| Crystal | Space group | Theory | Result |
|---|---|---|---|
| IrO₂F | Cc | r2SCAN | rms displacement at 298 K (F, a) 0.080 Å; rms displacement at 298 K (F, b) 0.082 Å; rms displacement at 298 K (F, c) 0.079 Å |
| NiPd₆Cu | C2/m | r²SCAN with spin–orbit coupling | magnetic anisotropy constant 0.20 MJ/m³; magnetic anisotropy energy 0.14 meV per magnetic atom; magnetic anisotropy field 2.0 T; magnetic hardness parameter 1.97; bound on the energy product 13 kJ/m³ |
| Ag3Au2Zn3 | Pmmm | r2SCAN | field gradient Vzz (Au) -6.50 ×10²¹ V/m²; field gradient's asymmetry (Au) 0.84; quadrupole coupling size (Au) 85.9 MHz; highest NQR line (Au) 47.8 MHz |
| La₁₂Co₆Al | Im3̄ | r2SCAN | mean spins by Hirshfeld partitioning (Co) 0.84 μB |